First-principles data

Crystal, Space group, Functional, Remark, Formation energy referenced to the C2/m phases of Sr4PBr5 and Ba4PBr5 [meV per atom]
orthorhombic BaSr3PBr5, "Imm2, #44", PBEsol, doubtful: the cell and its end members may not have kept one structure, -2.718
orthorhombic Ba3SrPBr5, "Imm2, #44", r²SCAN, doubtful: the cell and its end members may not have kept one structure, -7.607